Simulation summary

Compound  Space group  System  Functional  Result  measured
HfZrSnS6  No. 148  -  HSE  theoretical lowest direct bandgap 1.820 eV  -
Pb6Ge4Se4TeS5  No. 6  -  HSE  theoretical lowest direct bandgap 0.779 eV  -
rock-salt zinc monoxide  -  uniaxially strained by +0.75% along [001]  GGA-PBEsol  theoretical lowest direct bandgap 2.270 eV  unstrained ZnO (hexagonal, P63mc): band gap 3.35 eV
silver tantalate (AgTaO3)  No. 12  at p = 1.5 GPa  r²SCAN  theoretical lowest direct bandgap 2.397 eV  -
MgZn2Se3  No. 119  -  r²SCAN  theoretical lowest direct bandgap 2.286 eV  -
C18H18Br2N2O2  P-1  at 2 GPa  sX-LDA  theoretical lowest direct bandgap 3.889 eV; directionally averaged hole effective mass (harmonic mean) 1.978 m_0  -
C11H24Cl6Tl2Te2  No. 2  -  DD-RSH-CAM  theoretical lowest direct bandgap 5.011 eV  -
Pb3STe2  P-3m1  -  r²SCAN  theoretical lowest direct bandgap 0.977 eV  -